Computed values

When Sn2Ge3Se2Te3 (No. 160) is calculated with HISS, the calculated minimum direct band gap is 0.837 eV and the hole conductivity effective mass (directional harmonic mean) is 0.317 m₀.
When a neutral P-site vacancy (site 1 of 3) in InAl5P3Sb3 (No. 156) (48-atom cell) is calculated with r2SCAN meta-GGA, the mean radial displacement of the defect's first coordination shell (positive outward) is -0.313 Å and the maximum host-atom displacement is 0.972 Å.
When Cd-site Hf in stannite Cu2CdSiTe4 (No. 121) (1 in 4) is calculated with DFT (PBEsol) (remark: doubtful), the net spin magnetic moment per cell is 0.206 μB and the highest spin moment of any atom is 0.076 μB.
When a Rb2CuAuCl6(100) slab (No. 139) (7.0 Å film) is calculated with HSE06 hybrid DFT, the mean NN distance is 2.478 Å, the film thickness measured between the outermost atomic centers is 6.946 Å and the smallest interatomic separation is 2.121 Å.